First-principles data

tetragonal WIrO6 (P4/mmm), uniaxial [001] strain of +2.4% by SCAN -> mean density of states in a window of roughly ±0.2 eV centred on EF 0.402 states/eV per atom
hexagonal VCu4In (P63mc) by GGA-PBE -> enthalpy of formation 0.10 eV/atom